Calculated properties

At the r²SCAN level, the (10-10) face of iron cobalt silicide Fe2Co3Si in P-3m1 shows a work function of 4.65 eV.

According to r²SCAN+rVV10, the (001) face of silver lead fluoride Ag2PbF8 in C2/m has a surface energy of 0.29 J/m2.